First-principles data

Q: What does HSEsol give for YTiIr2Al in I-4m2?
A: The computed bandgap energy is 0.00 eV.

Task: estimate the rVV10 result for orthorhombic Sb2Se3 in Pnma ((010) in-plane biaxial strain of -3%) (remark: doubtful).
Answer: strain energy 8.155 meV atom⁻¹

Q: What does MACE-MPA-0 (machine-learned potential) give for GaTaO4 in F-43m (remark: without LO-TO splitting)?
A: The highest Γ-point phonon frequency is 942 1/cm.

Q: What does LDA (VWN) give for Ba3ZnO in Pm-3m?
A: The D(E) averaged from about 0.2 eV below to about 0.2 eV above EF is 1.060 states/eV per atom.